Computed values

When a pair made of substitutional Se and substitutional As in diamond cubic Si (Fd-3m, #227) (lowest-energy configuration for each charge state) is calculated with HSE06, the relaxation volume for q = +1, EF at the VBM is 8.5 Å3, the relaxation volume in charge state +1 with the Fermi level at the conduction band minimum is 5.6 Å3, the ∂E^f/∂ε_biax, (001) plane, tensile ε > 0, q = +1, EF = VBM is -65 meV/%, the lowest slope of formation energy vs. tensile strain among defect orientations, uniaxial stress along [110], charge +1, Fermi level at the valence band maximum is -76 meV/% and the max. dE_f/dε over orientations (uniaxial stress ∥ [110], tensile ε > 0, q = +1, EF = E_VBM) is 15 meV/%. When splitting of chemisorbed AlF3 into adsorbed AlF2 and a fluorine adatom on Al-terminated Ni2Al3(10-11) is calculated with r2SCAN+rVV10//rev-vdW-DF2 (remark: this method puts whole depositions too far uphill), the ΔE of reaction with adsorbates at infinite separation is 0.47 eV. We ran r2SCAN+rVV10 on tetragonal (P4mm) BaTiO3(001) sandwiched between short-circuited Cr(001) electrodes (17 cation planes thick, ending in BaO, bcc Cr strained to fit the film, started as one domain, polarity named as it started, planes counted from the interface that the polarization points away from) (remark: not checked against measurements; the film split into two opposed domains, so its polarization and field are only means) and found that its N(EF) in cation plane 7 is 0.010 per eV per cation, its N(EF) in cation plane 8 is 0.94 per eV per cation, its N(EF) in cation plane 9 is 0.014 per eV per cation, its N(EF) in cation plane 10 is 1.2 per eV per cation, its N(EF) in cation plane 11 is 0.015 per eV per cation and its N(EF) in cation plane 12 is 1.0 per eV per cation. We ran optB88-vdW//rev-vdW-DF2 on Al(CH3CH(CH2)CH3)Cp adsorbed on Al/Cu-terminated η2-CuAl(001) (axes b < c < a) (remark: the same calculation in rev-vdW-DF2 missed its lab check) and found that its formation energy E_f with respect to solid aluminum and gaseous CH4 and H2 is 7.04 eV. When an ordered monolayer of the carboxylic acid C12H22O2 (R-COOH → RCOO* + ½ H2, R = undec-10-enyl) on unmodified molybdenum (110) (1-molecule cell, 4.77 molecules/nm²) is calculated with rev-vdW-DF2 (remark: not checked against measurements; a carboxylate has bent over, and binds through its carbon too), the energy of reaction per attached molecule starting from the unfunctionalised substrate and the gas (negative if downhill) is -3.13 eV and the reaction energy per unit area relative to the uncoated surface and gas-phase molecules (negative = favorable) is -14.9 eV/nm². When a Cl atom (bonded to Si, and to Mg of the surface; Cl-Si 2.29 Å, Cl-surface Mg 2.49 Å; one of 2 alike) of intact adsorbed SiHCl3 on clean MgO(100) (surface coverage 0.71 nm⁻²) is calculated with HSE06 ΔSCF on r2SCAN+rVV10 geometries (remark: not checked against measurements; a bond of the surface opens), the Cl 2p3/2 core-electron binding energy shift (ΔCEBE) relative to Cl bound to Si in an isolated SiHCl3 molecule is -3.48 eV. We ran HSE06 on a pair made of a Ti-on-Hf substitution and a Lu-on-Hf substitution in m-HfO2 (charge +2, spin 3/2, about C1 symmetry, nucleus: Lu with 7 O at 2.14 to 2.29 Å, part of the defect, 3.89 Å from the atom with the most spin) and found that its site spin magnetisation (Voronoi-cell integration) is -0.005 electrons, its l = 0 projected spin population in the atom's PAW sphere is -0.001 electrons, its p-orbital spin population in the atom's PAW sphere is -0.002 electrons, its d-projected spin magnetization within the atom's PAW sphere is -0.009 electrons and its atomic f spin population ρf (PAW sphere) is 0.004 electrons. When a layer of N atoms adsorbed on the Ru(10-11) surface (10.6 N atoms per nm²) is calculated with RPBE on rescaled rev-vdW-DF2 geometries (remark: the same calculation in rev-vdW-DF2 missed its lab check on pure metals; metastable, as a structure with two adatoms bonded lies lower), the E_ads per N atom vs. gas-phase NH3 − (3/2) H2, negative when exothermic is 0.76 eV. We ran PBEsol ΔSCF on r2SCAN geometries on Ge on Cd's site in zinc-blende CdTe (F-43m) (charge +2, atom: Te with 1 Ge at 2.66 Å and 3 Cd at 2.98 Å, 2.7 Å from the defect) (remark: such values missed their lab check, which had only other elements; less sure, as charge may have moved towards the hole) and found that its EB(Te 3d) − EB(Te 3d, perfect crystal) is 0.95 eV. When the second intermediate in the aqueous cleavage of the B-O bond of BF2-OSi(OH)3 (a cluster model of borosilicate glass) by two HF (3 further explicit waters, etchant at 1 mol/L, its parts already together, associative path; at this point: adduct) is calculated with B3LYP-D4/C-PCM, the boron–oxygen separation along the bond to the leaving group is 1.531 Å. When the gas-phase reaction Al(CH3CH(CH3)O)(CH3)2 + B(OH)(OSiH3)2 → Al(OB(OSiH3)2)(CH3)2 + CH3CH(CH3)OH (second reactant: a molecular model of boron's hydroxyl; surface modeled: silica) is calculated with ωB97M-V//ωB97X-D3(BJ) (remark: not checked against measurements; the new group bends back onto the metal, which a surface may not allow), the enthalpy change from reactants to products at 298 K is -28.3 kJ mol⁻¹, the ΔGr at 1 bar and 100 °C is -20.2 kJ mol⁻¹, the ΔGr at 1 bar and 200 °C is -18.4 kJ mol⁻¹, the ΔGr at 1 bar and 300 °C is -16.7 kJ mol⁻¹ and the ΔGr at 1 bar and 400 °C is -15.0 kJ mol⁻¹. We ran HSE06-D3(BJ)//r2SCAN+rVV10 on the reaction OH* + aniline → NHPh* + H2O (surface group's replacement) on hydroxylated hexagonal La2O3(0001) surface with 10.0 OH/nm² (1.20 nm² supercell) (remark: not checked against measurements; a higher saddle may lie on the way; the barrier may be largely the molecule's release from another site; the product isn't quite the equation's; the saddle covers only part of the step; the saddle may be that of another motion) and found that its transition-state energy relative to the separated reactants is -0.21 eV and its Ea,rev (from adsorbed products) is 0.20 eV. We ran ωB97X-D3(BJ) on gas-phase ligand exchange between RuOF4 and TiCl4 to form RuOClF3 and TiCl3F and found that its molar reaction entropy ΔrS at T = 298 K and p = 1 bar is 23.0 J/(mol K) and its zero-point energy correction to the reaction enthalpy is -0.3 kJ mol⁻¹. When a gain peak (mostly the antisymmetric C-H stretch of CH3 bonded to C) in the infrared difference spectrum (after less before, reacting groups only, field normal to the surface, 20 cm-1 line width) of the step Hf-O-H* + ZnEt2 → Hf-O-ZnEt* + C2H6 (earlier: HfCl4 binds at O-H and loses Cl as HCl, then H2O replaces the grafted group's Cl with OH, releasing HCl (three times)) on SiO2(101) (α-cristobalite, 4.9 single silanols/nm²) (1.6 nm² surface cell) is calculated with r2SCAN+rVV10 (remark: not checked against measurements; the product may have lower forms), the ΔIIR gained per cell (equal-height single line) is 11 km/mol. When a pair made of a C-on-S substitution and a C-on-S substitution in tungstenite (WS2) (P6_3/mmc, #194) (2H polytype, at the measured lattice, charge 0, D3h symmetry, local vibrational mode: the 3rd highest of 5, shared by the defect's C and C, 2-fold degenerate) is calculated with r2SCAN, the harm. freq. is 677 1/cm, the harmonic vibrational wavenumber (fewer displacements, as in the comparison of functionals) is 679 1/cm and the harmonic wavenumber for ¹²C → ¹³C isotopic substitution at both C sites of the defect is 651 1/cm. When the [Al(C9H6NO)(H2O)4]²⁺ complex in water (octahedral, singlet, ligand bound by 1 phenolic O and 1 ring N; ligand, in any protonation state: 8-hydroxyquinolinate) is calculated with ωB97M-V/SMD//B3LYP-D4 with no outer waters, the IAO charge on Al is 1.50 e, the intrinsic atomic orbital charge on the 8-hydroxyquinolinate ligand is -0.40 e, the IAO charge per coordinated H2O (avg.) is 0.22 e and the highest IAO charge on any H atom is 0.458 e. We ran ωB97X-D3(BJ) on the gas-phase reaction Co(acac)2 + SiCl4 → Co(acac)Cl + SiCl3OC(CH3)(CHC(CH3)(O)) (acac: acetylacetonate) and found that its transition-state entropy at 298 K and 1 bar (relative to the separated reactants, quartet path, step 2 of 2) is -176.8 J/(mol K) and its zero-point contribution to the transition-state enthalpy (relative to the separated reactants, quartet path, step 2 of 2) is 2.9 kJ/mol. When an O atom (bonded to 2 In and 1 Ga; 1.96 Å from the defect) at an O vacancy (charge +2; the missing O was bonded to 1 In and 2 Ga; nearest metals In at 2.3 Å, Ga at 2.3 Å, Ga at 2.4 Å, In at 2.9 Å and In at 3.4 Å) in amorphous In-Ga-Zn-O (In:Ga:Zn = 3:2:1) is calculated with HSE06 on r2SCAN geometries (remark: such values missed their lab check; a learned potential made the glass; includes a lasting rearrangement of the glass; the sign means little, as η is near 1), the C_Q(¹⁷O) is 5.78 MHz. When 3C-SiC (F-43m) with Zn on 1.56% of the Si sites (7.6×10²⁰ cm⁻³) (periodic array of neutral dopants, at the undoped r2SCAN lattice, no spin-orbit coupling) is calculated with r2SCAN (remark: not checked against measurements), the relative valence-band velocity after folding correction, at a hole filling of one per dopant is 0.83, the spectral weight remaining in the unfolded VB where the Fermi level would lie for one hole per dopant is 63 %, the Zn share of the valence band at the Fermi level for one hole per dopant is 4.8 % and the percentage of valence-band character on the replaced atom in the pristine host at the Fermi energy set by one hole per dopant is 0.4 %. We ran RPBE//r2SCAN+rVV10 on the reaction F(g) → F(surface) on Ir(100) surface carrying 6.8 adsorbed fluorine atoms per nm², with no termination before adsorption (1.18 nm² supercell) (remark: r2SCAN+rVV10 missed its lab check) and found that its average ΔE of reaction over the coverage range from zero to the present coverage is -3.29 eV. When the surface reaction SiF2CH3_ads → SiFCH3_ads + F_ads on single-crystal Pt(111) is calculated with rev-vdW-DF2 (remark: this method missed its lab check), the activation barrier relative to the adsorbed reactant is 1.61 eV. When an ordered monolayer of the amine C12H27N (R-NH2 → RNH2*, R = dodecyl) on adsorbate-free rutile-type GeO2(110) is calculated with optB88-vdW on rev-vdW-DF2 geometries (remark: not checked against measurements; sensitive to the slab's thickness; a small difference, which magnifies errors), the differential reaction energy per molecule from 2.80 to 3.74 molecules/nm² (negative = favorable) is -2.0 eV. We ran binary-encounter-Bethe (BEB) theory on G0W0 levels//ωB97X-D3(BJ) on gaseous MoCp (name: (cyclopentadienyl)molybdenum) (remark: not checked against measurements) and found that its peak electron-impact TICS is 20.1 Å² and its electron ionization (EI) cross-section peak energy is 66 eV. We ran LAK on r2SCAN geometries on an O atom (bonded to 3 In; to 3 In and 1 Zn without the defect; 2.84 Å from the defect) at an O vacancy (charge +2; the missing O was bonded to 2 In and 2 Zn; nearest metals In at 2.1 Å, In at 2.2 Å, Zn at 2.4 Å, Zn at 2.7 Å and Zn at 3.3 Å) in In-Zn-O in the amorphous phase (In:Zn at. ratio 1:1) (remark: such values missed their lab check; a learned potential made the glass; the sign means little, as η is near 1) and found that its C_Q(¹⁷O) is 2.20 MHz.